bare monoclinic ZrO2(-111), S atom (in C4H9S; bonded to C, and to Zr of the surface; accepting an H bond from O) of reacted BuSH (split into C4H9S (on Zr) and H (on O)), coverage 0.75 per nm² by HSE06 ΔSCF on r2SCAN+rVV10 geometries (remark: its lab check passed, but had no case like this; other products may be lower) -> S 2p3/2 core-level binding energy (CLBE, from the surface's pre-adsorption vacuum level, aligned to one measured peak) 166.40 eV
bare InP(110), S atom (in F3S, which has no bond to the surface; bonded to 3 F) of reacted SF6 (split into F3S (with no bond to the surface), 2 × F (on In) and F (on P)), coverage 0.68 per nm² by PBEsol ΔSCF on r2SCAN+rVV10 geometries (remark: its lab check passed, but had no case like this; other products may be lower; less sure, as electrons probably drifted into a level that the hole pulls down; a charge-transfer final state, so the main line may lie higher; functionals disagree widely) -> S 2p3/2 core-level binding energy (CLBE, from the surface's pre-adsorption vacuum level, aligned to one measured peak) 174.11 eV
bare alpha-Al2O3 (0001), S atom (bonded to C, and to Al of the surface) of intact adsorbed COS, coverage 0.73 per nm² by r2SCAN ΔSCF on r2SCAN+rVV10 geometries (remark: its lab check passed, but had no case like this) -> S 2p3/2 core-level binding energy (CLBE, from the surface's pre-adsorption vacuum level, aligned to one measured peak) 168.12 eV
pristine molybdenum (110) substrate, S atom (bonded to 4 Mo of the surface) of adsorbed atomic S, coverage 0.89 per nm² by PBEsol ΔSCF on r2SCAN+rVV10 geometries -> binding energy of the S 2p3/2 photoemission line (zero at the Fermi level, calibrated using one measured line) 161.80 eV